Computed values

Rb$_3$W$_2$N$_5$ (space group No. 80) | DFT (r2SCAN) | magnetic moment: 0.00 μB/atom